Calculated properties

[PBEsol] TiKPBr (112̄0) surface (#160), 5.7 Å thin film (remark: doubtful: the cells may differ in a second way, such as a distortion that only some of them made, so their differences needn't come from the stated change): mean nearest-neighbour distance = 2.592 angstrom, slab thickness between the outermost nuclei = 5.525 angstrom, shortest interatomic distance = 2.305 angstrom
[PBEsol] AgAu₂Pt₃ (010) surface (#38), 8.3 Å thin film: mean nearest-neighbour distance = 2.656 angstrom, slab thickness between the outermost nuclei = 7.281 angstrom, shortest interatomic distance = 2.573 angstrom
[PBEsol] FeB, (001) film, about 7 Å thick, with Ga for the outermost B: mean nearest-neighbour distance = 2.027 angstrom, out-of-plane distance between the outermost atoms = 7.544 angstrom, first-neighbor distance from a substitutional site to the film's host atoms = 2.319 angstrom
[r2SCAN] Zn₄Se₂TeS (100) surface (#121), 14.2 Å thin film: mean nearest-neighbour distance = 2.361 angstrom, slab thickness between the outermost nuclei = 12.11 angstrom, shortest interatomic distance = 2.191 angstrom
[PBE] PtMgO₂ (112̄0) surface (#166), 7.4 Å thin film: mean nearest-neighbour distance = 1.955 angstrom, slab thickness between the outermost nuclei = 5.975 angstrom, shortest interatomic distance = 1.916 angstrom
[LDA] tantalum pentoxide (010) surface (#65), 13.0 Å thin film: mean nearest-neighbour distance = 1.921 angstrom, slab thickness between the outermost nuclei = 10.94 angstrom, shortest interatomic distance = 1.872 angstrom
[r2SCAN] B20 nickel monosilicide (001) surface (#198), 8.9 Å thin film: mean nearest-neighbour distance = 2.309 angstrom, slab thickness between the outermost nuclei = 7.628 angstrom, shortest interatomic distance = 2.258 angstrom
[PBEsol] CoMo₂S₄ (100) surface (#12), 16.6 Å thin film: mean nearest-neighbour distance = 2.269 angstrom, slab thickness between the outermost nuclei = 15.65 angstrom, shortest interatomic distance = 2.185 angstrom
[PBEsol] PdCoFe₂ (110) surface (#123), 7.6 Å thin film: mean nearest-neighbour distance = 2.424 angstrom, slab thickness between the outermost nuclei = 5.790 angstrom, shortest interatomic distance = 2.342 angstrom
[PBEsol] TiHfSi₂ (010) surface (#26), 5.1 Å thin film: mean nearest-neighbour distance = 2.499 angstrom, slab thickness between the outermost nuclei = 4.252 angstrom, shortest interatomic distance = 2.380 angstrom
[PBE] Zn₂SeTe (112̄0) surface (#156), 4.2 Å thin film: mean nearest-neighbour distance = 2.453 angstrom, slab thickness between the outermost nuclei = 2.775 angstrom, shortest interatomic distance = 2.402 angstrom
[PBE] monoclinic HfO2 (P21/c), (001) surface, 5.3 Å film: mean nearest-neighbour distance = 1.984 angstrom, slab thickness between the outermost nuclei = 4.480 angstrom, shortest interatomic distance = 1.973 angstrom
[LDA] vanadium dioxide, (100)-cut slab, ~11 Å thick, outermost O replaced by S: mean nearest-neighbour distance = 1.884 angstrom, out-of-plane distance between the outermost atoms = 12.12 angstrom, first-neighbor distance from a substitutional site to the film's host atoms = 2.235 angstrom
[PBE] WNbSi₄ (100) surface (#12), 8.0 Å thin film: mean nearest-neighbour distance = 2.568 angstrom, slab thickness between the outermost nuclei = 6.434 angstrom, shortest interatomic distance = 2.547 angstrom
[PBEsol] ZrHf₄C₅ (110) surface (#12), 6.2 Å thin film: mean nearest-neighbour distance = 2.120 angstrom, slab thickness between the outermost nuclei = 5.199 angstrom, shortest interatomic distance = 2.043 angstrom
[PBE] Bi2SbAsS3Te3, sheet: mean nearest-neighbour distance = 2.729 angstrom, out-of-plane distance between the outermost atoms = 7.359 angstrom, lattice parameter a = 4.092 angstrom, cell parameter along the b axis = 7.177 angstrom, Sb–neighbour distance averaged over the 3 closest atoms = 2.716 angstrom, As–neighbour distance averaged over the 3 closest atoms = 2.450 angstrom
[rVV10] CdI2-type iron(II) bromide, 2D sheet, thickness of 2 layers: mean nearest-neighbour distance = 2.639 angstrom, out-of-plane distance between the outermost atoms = 9.234 angstrom, average spacing between neighboring layers = 6.204 angstrom
[PBEsol] InScO3 (R3c), (11-20) surface, 10.8 Å film: mean nearest-neighbour distance = 2.045 angstrom, slab thickness between the outermost nuclei = 10.03 angstrom, shortest interatomic distance = 1.909 angstrom
[PBEsol] FeB-type titanium monosilicide (001) surface, 9.9 Å thin film: mean nearest-neighbour distance = 2.449 angstrom, slab thickness between the outermost nuclei = 9.116 angstrom, shortest interatomic distance = 2.367 angstrom
[PBEsol] Cr₂Nb₂CN (110) surface (#99), 6.4 Å thin film (remark: doubtful): mean nearest-neighbour distance = 2.009 angstrom, slab thickness between the outermost nuclei = 4.672 angstrom, shortest interatomic distance = 1.930 angstrom
[PBEsol] NiHf, (001)-cut slab, ~8 Å thick, outermost Hf replaced by Ti: mean nearest-neighbour distance = 2.455 angstrom, out-of-plane distance between the outermost atoms = 5.815 angstrom, first-neighbor distance from a substitutional site to the film's host atoms = 2.399 angstrom
[r2SCAN] dicalcium germanide (010) surface (#62), 7.2 Å thin film: mean nearest-neighbour distance = 2.897 angstrom, slab thickness between the outermost nuclei = 5.833 angstrom, shortest interatomic distance = 2.856 angstrom
[PBE] Ga₂S₂Te (100) surface (#109), 14.5 Å thin film: mean nearest-neighbour distance = 2.383 angstrom, slab thickness between the outermost nuclei = 14.70 angstrom, shortest interatomic distance = 2.272 angstrom
[PBE] Al2PAs (R3m), (11-20) surface, 6.0 Å film: mean nearest-neighbour distance = 2.382 angstrom, slab thickness between the outermost nuclei = 4.523 angstrom, shortest interatomic distance = 2.333 angstrom